Calculated properties

Q: What does r²SCAN+rVV10 give for the (310) surface of Mg2CdSeS2 (space group Cmc21) (ending in MgCdSeS over MgS)?
A: The specific surface energy is 0.62 J/m2.

Q: What does DFT-r2SCAN give for the (010) surface of Ge2RuSc (space group Pbam) (terminated by half a layer of Ru over 2 Sc)?
A: The specific surface energy is 1.66 J/m2.